Calculated properties

Within DFT-LDA, CeSc2In3 (P4/mmm) (cell parameters taken from CeY2In3) is found to have a net spin moment of 0.12 Bohr magnetons per atom.

Fe3Pt2 (I4/mmm) was studied in r2SCAN+rVV10, where its net spin moment equals 1.88 Bohr magnetons per atom.